Within r2SCAN+rVV10, Si2Cl6 adsorbed on bare Cu(111) (0.88 nm² cell) (remark: a lower, reacted state exists) is found to have a shortest distance from the molecule's Cl to the surface's Cu of 3.20 Å and a Q_Bader(adsorbate) of -0.06 e.